## hexagonal AlZr4N3 (aluminum zirconium nitride) in P6_3/mmc
r²SCAN results
remark: metallic, and in good metals electrons carry most of the heat
electronic thermal conductivity κ_e at 300 K estimated using the Wiedemann-Franz law: 12 W/mK
Pugh ratio (K/G): 1.55
longitudinal wave speed c_L: 7.47 km/s
transverse elastic wave velocity v_t: 4.40 km/s
Debye-averaged speed of sound: 4.88 km/s
Debye temperature T_D: 599 K
minimum lattice contribution to the thermal conductivity: 1.5 W/mK

## orthorhombic ZrTeS4 in Pmn2_1
HSE06 results
calculated minimum direct band gap: 1.65 eV
calculated electronic band gap E_g with SOC included: 1.54 eV
calculated direct band gap with SOC: 1.54 eV

## hexagonal intermetallic Y3PtGa3Sn2 in P-62m
r²SCAN results
V_zz(Sn): -20.4 ×10²¹ V/m²
asymmetry parameter η of the Sn EFG tensor: 0.00

## monoclinic K2AgCuCl6 (potassium silver copper chloride) in C2/m
HSE06 results
calculated energy band gap: 0.0 eV

## tetragonal intermetallic Ag9Zn2Ga in P4/mmm
r²SCAN results
Re ε_r at 633 nm wavelength: -20
optical dielectric constant (imaginary part, 633 nm): 7.3

## orthorhombic intermetallic VNi5 in Cmmm
r²SCAN results
shear modulus of elasticity: 94.7 GPa
Young's modulus: 250 GPa
transverse contraction ratio: 0.32
ρ: 8.90 g cm⁻³
bulk modulus: 231 GPa
A_U: 1.5

## tetragonal intermetallic CaSc2Zn3 in P4/mmm
r²SCAN results
cell volume per atom: 20 Å³/atom

## trigonal La3SbTe2 in P-3m1
r²SCAN+rVV10 results
average La Bader charge: 1.53 e
average Sb Bader charge: -1.70 e
average Te Bader charge: -1.45 e